r²SCAN+rVV10 with HSE06 band edges gives the In2Se3-tet/HfNCl vdW heterojunction a conduction band offset (In2Se3-tet relative to HfNCl) of 0.117 eV.
DD-RSH-CAM predicts that Na7Al3O8 (P-1) has a theoretical energy band gap of 7.1 eV.